| formula | symmetry | case | method | result |
|---|---|---|---|---|
| rhombohedral Al4 Co2 Rh1 | R-3m, No. 166 | neutral vacant rhodium site, 28-atom cell, μ_i = μ_i(pure element) | GGA-PBEsol | defect formation energy 2.62 eV |
| trigonal As2 C2 Mn1 Ti3 | P3m1, No. 156 | neutral vacant titanium site (site 2 of 3), 32-atom supercell | PBEsol+DMFT | largest screened d-shell local moment in the paramagnetic phase 1.672 μ_B; largest instantaneous d-shell moment m_inst 2.442 μ_B |
| tetragonal Au2 Ba1 Ca1 Mg1 | I-4m2, No. 119 | neutral vacant gold site, 25-atom supercell | HISS | density of states within about 0.4 eV of the Fermi energy 0.522 states/eV per atom |
| NiCuZnAl | P4mm | (110) surface, 4.1 Å film | r2SCAN+rVV10 | surface energy 1.76 J/m2 |